Calculated properties

Within r2SCAN, Ga$_4$Pd$_8$Sr (I4/mmm, no. 139) is found to have an electric field gradient V$_{zz}$ at Sr of -0.84 ×10²¹ V/m², a η$_Q$(Sr) of 0.00, an abs(C$_Q$) for Sr of 6.18 MHz, a frequency of the uppermost Sr NQR line of 1.03 MHz, an electric field gradient V$_{zz}$ at Ga of 6.21 ×10²¹ V/m² and a η$_Q$(Ga) of 0.14. SnZnBr$_4$ (C2/c, no. 15) was studied in r2SCAN+rVV10, where its electric field gradient V$_{zz}$ at Zn equals 1.72 ×10²¹ V/m², its η$_Q$(Zn) equals 0.51, its abs(C$_Q$) for Zn equals 5.08 MHz, its frequency of the uppermost Zn NQR line equals 1.46 MHz, its electric field gradient V$_{zz}$ at Sn equals -6.52 ×10²¹ V/m² and its η$_Q$(Sn) equals 0.14.